According to TASK, interstitial H near the interface of amorphous SiO2 on amorphous InGaZnO4 (5.7 Å into the amorphous SiO2 from interface 1, bonded to 1 O at charge +1, bonded to 1 Si at charge -1) (remark: one site in one model; one charge is only metastable; its depth differs with its charge; the same calculation in HSE06 missed its lab check) has a transition level above valence band of amorphous InGaZnO4 (+1/0) of 3.70 eV.